Simulation summary

Q: What does r2SCAN meta-GGA give for Sr3InAlO6 (R-3c)?
A: The B/G ratio is 1.71, the longitudinal acoustic velocity is 6.27 km s⁻¹, the transverse acoustic velocity is 3.59 km s⁻¹, the Debye velocity is 3.99 km s⁻¹, the Debye temperature θ$_{D}$ is 499 K and the minimum lattice thermal conductivity κ$_{min}$ is 1.3 W/m-K.

Q: What does r2SCAN meta-GGA give for Ti2MoAu (P4/mmm)?
A: The Mo quadrupolar coupling magnitude is 5.03 MHz and the position of the highest-frequency peak in the molybdenum NQR spectrum is 1.51 MHz.

Task: estimate the r2SCAN+rVV10 result for HgH2SCl2 (Cmc21).
Answer: H-site V$_{zz}$ 1.70 ×10²¹ V/m², (V$_{xx}$ − V$_{yy}$)/V$_{zz}$ at the H site 0.05, H quadrupolar coupling magnitude 0.117 MHz, position of the highest-frequency peak in the hydrogen NQR spectrum 0.089 MHz, S-site V$_{zz}$ -10.2 ×10²¹ V/m² and (V$_{xx}$ − V$_{yy}$)/V$_{zz}$ at the S site 0.87

Task: estimate the r2SCAN+U shifted to the HSE06 gap result for Sn$_{2}$CrBa$_{3}$O$_{9}$ (C2/m).
Answer: refractive index at 589 nm for light polarized at 34° to a 2.10, RI at 589 nm (34° from the c axis) 2.25 and refractive index at 589 nm for light polarized along b 2.28

Q: What does HSE06 hybrid DFT give for CoMgSiO$_{4}$ (Pnma)?
A: The computed electronic band gap is 4.5 eV.

Q: What does r2SCAN+rVV10 give for ThAgRbSe$_{3}$ (Cmcm)?
A: The Rb-site V$_{zz}$ is 1.01 ×10²¹ V/m², the (V$_{xx}$ − V$_{yy}$)/V$_{zz}$ at the Rb site is 0.15, the Rb quadrupolar coupling magnitude is 3.24 MHz, the position of the highest-frequency peak in the rubidium NQR spectrum is 1.63 MHz, the Ag-site V$_{zz}$ is -2.69 ×10²¹ V/m² and the (V$_{xx}$ − V$_{yy}$)/V$_{zz}$ at the Ag site is 0.11.

Task: estimate the r2SCAN+U result for LiSrLa7Co2O16 (P1).
Answer: O 2p electron count per atom (filled states) 4.8 and centroid of the occupied O 2p PDOS (E$_{VBM}$ = 0) -1.97 eV

Q: What does r2SCAN+rVV10 shifted to the HSE06 gap give for ordered BaTe$_{0.75}$Se$_{0.25}$ (Cmmm)?
A: The computed absorption onset energy minus bandgap is 0.36 eV, the absorption threshold for vertical transitions at α = 10 μm⁻¹ is 2.90 eV, the direct absorption coefficient at 589 nm is 0.00 per μm and the ideal solar conversion efficiency of a 0.5 micron thick PV cell without phonon-assisted absorption is 7.9 %.

Task: estimate the r2SCAN meta-GGA result for SnZrHf$_{2}$ (Cmcm).
Answer: density of states at the Fermi energy 0.50 per eV per atom

Q: What does r2SCAN meta-GGA give for La2Au5Al8Si2 (Cmmm)?
A: The stiffness coefficient c$_{44}$ is 60.1 GPa, the stiffness coefficient c$_{55}$ is 42.1 GPa and the stiffness coefficient c$_{66}$ is 59.7 GPa.

Q: What does r2SCAN meta-GGA give for ZnNiTiMg (F$\bar{4}$3m)?
A: The heat of formation is -0.2 eV/atom.

Q: What does HSE06 hybrid DFT give for PdPtCl6 (C2/m)?
A: The computed E$_{g}$^dir is 2.00 eV, the computed electronic band gap E$_{g}$ with SOC included is 1.78 eV and the computed direct gap E$_{g}$,dir with spin-orbit coupling included is 2.06 eV.

Q: What does r2SCAN meta-GGA give for BaCdP2O7 (P-1)?
A: The stiffness coefficient c$_{44}$ is 25.9 GPa, the stiffness coefficient c$_{55}$ is 27.4 GPa, the stiffness coefficient c$_{66}$ is 21.0 GPa, the stiffness coefficient c$_{14}$ is 2.2 GPa, the stiffness coefficient c$_{15}$ is -4.2 GPa and the stiffness coefficient c$_{16}$ is -6.4 GPa.

Task: estimate the r2SCAN meta-GGA result for Sn$_{3}$Pd$_{2}$Ca$_{2}$ (C2/m).
Answer: Pd quadrupolar coupling magnitude 33.7 MHz and position of the highest-frequency peak in the palladium NQR spectrum 9.18 MHz

Task: estimate the r2SCAN+rVV10 result for CdTlCsBr$_{4}$ (P2$_{1}$/m).
Answer: heat of formation -1.3 eV/atom

Q: What does r2SCAN meta-GGA give for In$_{3}$ZnPd$_{2}$La$_{3}$ (P$\bar{6}$2m)?
A: The bulk modulus B$_{0}$ is 74 GPa.

Q: What does r2SCAN meta-GGA give for Au$_{2}$MgSr (R$\bar{3}$m)?
A: The Mg quadrupolar coupling magnitude is 11.8 MHz and the position of the highest-frequency peak in the magnesium NQR spectrum is 3.54 MHz.

Q: What does r2SCAN+rVV10 shifted to the HSE06 gap give for Cs$_{6}$BrF$_{5}$ (C2/m)?
A: The n$_{∞}$ is 1.57, the high-frequency dielectric constant is 2.47, the refractive index at a wavelength of 589 nm is 1.59, the long-wavelength refractive-index anisotropy is 0.003, the birefringence at a wavelength of 589 nm is 0.003 and the Abbe number V$_{d}$ is 58.

Q: What does r2SCAN meta-GGA give for BiSn$_{4}$La$_{3}$ (I4/mcm)?
A: The mean atoms-in-molecules (AIM) basin volume for La is 24.8 Å³, the mean atoms-in-molecules (AIM) basin volume for Sn is 32.7 Å³ and the mean atoms-in-molecules (AIM) basin volume for Bi is 38.8 Å³.

Task: estimate the r2SCAN+rVV10 result for the 119Sn Mössbauer spectrum of BiSn (C2/m).
Answer: Sn Mössbauer shift δ (w.r.t. CaSnO$_{3}$ or SnO$_{2}$) 2.63 mm/s, QS(Sn) -0.19 mm/s, Sn-site V$_{zz}$ 2.22 ×10²¹ V/m² and (V$_{xx}$ − V$_{yy}$)/V$_{zz}$ at the Sn site 0.56

Q: What does r2SCAN+rVV10 give for Bi$_{2}$AuSb$_{2}$ (C2/m)?
A: The ħω_p (intraband, unscreened) is 8.11 eV, the minimum principal-axis bare plasma energy ħω_p,min is 7.42 eV, the lowest plasmon excitation energy is 15.05 eV, the localised surface plasmon Q factor (−ε$_{1}$/ε$_{2}$) for 633 nm light is 2.9, the solar absorptivity of the opaque material is 10 % and the daylight transmission at 10 nm thickness is 19 %.

Q: What does HSE06 hybrid DFT give for Y2Te3 (C2/c)?
A: The computed E$_{g}$^dir is 1.34 eV, the computed electronic band gap E$_{g}$ with SOC included is 0.83 eV and the computed direct gap E$_{g}$,dir with spin-orbit coupling included is 1.30 eV.

Task: estimate the r2SCAN+rVV10 result for K3Sc3ZrSe8 (R-3m).
Answer: computed electronic band gap 1.4 eV

Task: estimate the r2SCAN meta-GGA result for MoSb$_{2}$Se (P2$_{1}$/c).
Answer: ħω_p (intraband, unscreened) 1.38 eV, minimum principal-axis bare plasma energy ħω_p,min 0.65 eV, lowest plasmon excitation energy 18.36 eV, solar absorptivity of the opaque material 55 %, daylight transmission at 10 nm thickness 22 % and hyperbolic window width 0.00 eV

Task: estimate the r2SCAN meta-GGA result for TaHf$_{2}$Si$_{2}$ (P4/mbm).
Answer: closest Si–Si contact distance 2.41 Å, minimum hafnium–silicon bond distance d$_{min}$ 2.66 Å and minimum tantalum–silicon bond distance d$_{min}$ 2.68 Å

Task: estimate the r2SCAN+rVV10 result for C$_{16}$H$_{11}$MnN$_{4}$O$_{3}$ (P$\bar{1}$).
Answer: electron effective mass along a direction 15° from [001] 6.0 m₀, m$_{e}$* (27° from [1$\bar{1}$0]) 18 m₀ and m$_{e}$* (17° from [110]) 37 m₀

Task: estimate the r2SCAN meta-GGA result for Ru$_{5}$Nb$_{4}$Sc (P4/mmm).
Answer: μ$_{0M}$ 0.088 T and spin polarisation at the Fermi level 45 %

Task: estimate the r2SCAN+rVV10 result for WTe$_{2}$ (R3m).
Answer: minimum tungsten–tellurium bond distance d$_{min}$ 2.72 Å

Task: estimate the HSE06 hybrid DFT result for CsLaHgTe3 (Cmcm).
Answer: computed electronic band gap 1.8 eV

Task: estimate the r2SCAN+U+rVV10 result for PuCu$_{2}$Cl$_{6}$ (P2$_{1}$/c).
Answer: Pu-projected spin moment magnitude from a calculation with spin-orbit coupling 3.76 μB and net spin magnetic moment including spin–orbit interaction 3.85 μB per formula unit

Task: estimate the r2SCAN meta-GGA result for AlPt$_{3}$Pd$_{12}$ (P4/mmm).
Answer: Al-site V$_{zz}$ -0.41 ×10²¹ V/m², (V$_{xx}$ − V$_{yy}$)/V$_{zz}$ at the Al site 0.00, Al quadrupolar coupling magnitude 1.44 MHz and position of the highest-frequency peak in the aluminum NQR spectrum 0.431 MHz

Q: What does r2SCAN+U+rVV10 shifted to the HSE06 gap give for Tl2GaTiBr6 (P-1)?
A: The n$_{∞}$ is 2.20, the high-frequency dielectric constant is 4.85, the refractive index at a wavelength of 589 nm is 2.37, the long-wavelength refractive-index anisotropy is 0.067, the birefringence at a wavelength of 589 nm is 0.098 and the absorption threshold for vertical transitions at α = 1 μm⁻¹ is 2.49 eV.